Calculated properties

amorphous SiO2 with 4.1 F per nm², etch step (*O)2SiF2 + FNO(g) → (*O)SiF3 + *ONO (FNO breaking the Si-O back bond; once the site has reacted with 1 HF), at the Si that starts bonded to F at 1.56, F at 1.57, O at 1.60 and O at 1.60 Å, whose 1.60 Å bond breaks, 1.45 nm² cell by transition-state theory on r2SCAN+rVV10 (remark: this method missed its lab check on barriers; a lower path may exist; one patch of a glass that a learned potential made; one site of one small amorphous model; the surface is metastable, as it has a lower form) => log10(r/s⁻¹) for barrier crossing per vacant site from the gas at 1 Torr and 25 °C 1.7, log10(r/s⁻¹) for barrier crossing per vacant site from the gas at 1 Torr and 250 °C 1.3, log10(r/s⁻¹) for barrier crossing per vacant site from the gas at 1 Torr and 600 °C 1.2, log10 of the forward rate constant (s⁻¹) at 25 °C, starting from the adsorbed reactant 5.9, log10 of the forward rate constant (s⁻¹) at 250 °C, starting from the adsorbed reactant 8.1, log10 of the forward rate constant (s⁻¹) at 600 °C, starting from the adsorbed reactant 9.3
a-InGaO (In:Ga = 1:2), Ga atom (bonded to 5 O at 1.87 to 1.98 Å) (the lower in coupling of 2 such), defect-free quenched configuration #7 by r²SCAN (remark: such values missed their lab check; a learned potential made the glass) => ⁷¹Ga C_Q 10.2 MHz, asymmetry η_Q of the quadrupole coupling tensor 0.67
the aqueous cleavage of the Ge-Ge bond of Ge(GeH3)(OH)2-GeH3 (a cluster model of germanium) by HF2⁻, 2 further explicit waters, etchant at 1 mol/L, direct path with no adduct by B3LYP-D4/C-PCM (remark: this method missed its lab check; ωB97M-V's barriers for Ge and SiGe are far above those from measured etch rates) => Gibbs energy change at 25 °C on going from the structure at the foot of the ωB97M-V barrier to the one at its top 126.3 kJ mol⁻¹
amorphous HfO2 on amorphous SiO2, O atom (bonded to 2 Si at 1.67 to 1.71 Å and 1 Hf at 2.44 Å; 3.2 Å from the defect's centre; 1.5 Å into the amorphous SiO2 from the interface) at interstitial H (charge +1; 0.1 Å into the amorphous SiO2 from the interface) in a stack by HSE06 ΔSCF (remark: atoms' shifts narrowly missed their lab check; one small model of the interface; includes this model's interface dipole) => E_B − ⟨E_B⟩ for O 1s (average taken inside the amorphous HfO2 without the defect) 2.66 eV
Mo(CO)6/monolayer WS2, freestanding, non-dissociative adsorption, θ = 0.72 nm⁻² by r2SCAN+rVV10 => minimum nonbonded O(ads)···S(surf) distance 3.37 Å
splitting of adsorbed TiBr4 into adsorbed TiBr3 and one bromine adatom on Al-terminated Al3Ti(110) with aluminum predeposited at an areal density of 17.1 atoms/nm², in-plane cell area 1.4 nm² by rev-vdW-DF2 (remark: DFT didn't follow the whole path) => Ti–Br distance in the transition state, breaking bond 2.43 Å, modulus of the imaginary harmonic frequency of the transition structure on a rigid slab 26 1/cm, Q_ads^TS (Bader, net) -0.61 e, zero-point energy contribution to the forward activation barrier -0.01 eV
MoO2Br2* dissociation to MoO2Br* + Br* on B/Mo(110) with 23.2 B atoms/nm², in-plane cell area 1.12 nm² by harmonic transition-state theory on r2SCAN+rVV10//rev-vdW-DF2 (remark: the same calculation in rev-vdW-DF2 missed its lab check on clean surfaces' barriers; the saddle has no imaginary mode on a rigid slab; may be too fast, as any rise to the separated fragments isn't counted) => log10 of the reaction probability per gas-surface collision at 300 °C 0.0
clean β2(2×4) reconstruction of InAs(001), reaction AsH2C(CH3)3(g) → AsHC(CH3)3* + H* (dissociative adsorption) at the two atoms of one dimer (bare As and bare As), dimer in the top layer, surface cell of 2.96 nm² by transition-state theory on r2SCAN+rVV10 (remark: this method missed its lab check on barriers; the adsorbed state is at another site) => base-10 logarithm of the rate constant (s⁻¹) at 400 °C, with the adsorbed state as the initial state 2.5, base-10 logarithm of the rate constant (s⁻¹) at 550 °C, with the adsorbed state as the initial state 4.4, base-10 logarithm of the rate constant (s⁻¹) at 700 °C, with the adsorbed state as the initial state 5.7
interstitial H near the HfO2/GaN(0001) interface, 1.1 Å into the amorphous HfO2 from interface 1, the Ga face, (0001), of GaN against HfO2, bonded to 1 O at charge +1, bonded to 1 Ga + 1 Hf at charge -1, Fermi level at the VBM of GaN, against H2 molecules by r²SCAN (remark: one site in one model; the H stays a proton, with its electrons on the stack's own atoms; not checked against measurements) => E^f (q = 0) 2.28 eV
gas-phase protolysis ScCp3 + N2H4 → Sc(NH2NH)Cp2 + CpH by ωB97X-D3(BJ) => Sc–C bond distance (reacting bond, first reactant) 2.51 Å, Sc–C Mayer bond order in the first reactant (reacting bond) 1.66, q(Sc) (Hirshfeld, reactant 1) 0.43 e, separation between the H and N atoms of the second reactant's reacting bond 1.02 Å, MBO of the reacting H–N bond in reactant 2 0.99
amorphous Si3N4 with 4.3 NH2 and 4.3 NH per nm², etch step (*N)Si(OH)3 + H2O(g) → *NH + Si(OH)4(g) (H2O breaking the last Si-N back bond; once the site has reacted with 2 H2O), at the Si that starts bonded to O at 1.62, O at 1.64, O at 1.64 and N at 1.75 Å, whose 1.75 Å bond breaks, 1.16 nm² cell by transition-state theory on HSE06-D3(BJ)//r2SCAN+rVV10 (remark: r2SCAN+rVV10 missed its lab check on barriers; its edge-sharing tetrahedra may be unusually reactive; one patch of a glass that a learned potential made; one site of one small amorphous model; the surface is metastable, as it has a lower form) => log10 of the forward rate constant (s⁻¹) at 25 °C, starting from the adsorbed reactant -16.3, log10 of the forward rate constant (s⁻¹) at 250 °C, starting from the adsorbed reactant -4.1, log10 of the forward rate constant (s⁻¹) at 600 °C, starting from the adsorbed reactant 2.4
a-InZnO (In:Zn = 1:1), O atom (bonded to 3 In and 1 Zn; 3.44 Å from the defect) at an O vacancy (charge +2; the missing O was bonded to 4 In; nearest metals In at 2.2 Å, In at 2.3 Å, In at 2.4 Å, In at 2.8 Å and Zn at 3.2 Å) by r²SCAN (remark: not checked against measurements; a learned potential made the glass; without the cell's charged background, about 0.2 eV higher per unit of positive charge; with the core hole its sign may differ) => initial-state O 1s core-level binding energy shift relative to the O average in the defect-free film 0.16 eV, O 1s BE shift (initial state only, same atom, defective minus pristine) 0.21 eV
amorphous 4:1:1 indium-gallium-zinc oxide, O atom (bonded to 2 In, 1 Ga and 1 Zn; 2.96 Å from the defect) at an O vacancy with one H 2.9 Å away (charge -1; as H on metal; the missing O was bonded to 3 In and 1 Zn; the metals nearest to the vacant site are In at 1.9 Å, In at 2.1 Å, Zn at 2.2 Å, In at 2.2 Å and In at 3.6 Å) by LAK on r2SCAN geometries (remark: such values missed their lab check; a learned potential made the glass; it may ionize in a larger cell; metals trap two of the electrons, and in HSE06 such forms are almost never as stable as charge +1) => ¹⁷O quadrupolar coupling constant C_Q -2.28 MHz
splitting of adsorbed SiHN(C(CH3)(NCH3))(CH3) into surface-bound SiH and N,N'-dimethylacetamidinate fragments on the CoSi2(110) face terminated by both cobalt and silicon, Me-amd: N,N'-dimethylacetamidinate by rev-vdW-DF2 (remark: the barrier may be too low, as DFT didn't follow the whole path; an earlier saddle may be higher) => N–Si distance in the transition state, breaking bond 2.31 Å, modulus of the imaginary harmonic frequency of the transition structure on a rigid slab 41 1/cm, Q_ads^TS (Bader, net) -0.42 e, zero-point energy contribution to the forward activation barrier -0.01 eV
gaseous BH(AsH3), name: (arsine)hydridoboron by binary-encounter-Bethe (BEB) theory on Hartree-Fock orbitals with an ωB97M-V threshold (remark: this method missed its lab check; a ground state's spin is unsure; a species has a lower, rearranged form) => maximum total ionisation cross section by electron impact 7.99 Å²
cubic boron nitride, interstitial aluminum atom, in the lowest-energy configuration along its migration path by GGA-PBEsol (remark: not checked against measurements) => trace of the relaxation volume tensor for q = +3, E_F at the VBM 16.3 Å³, relaxation volume of the defect with charge +3, electron chemical potential at the CBM 17.6 Å³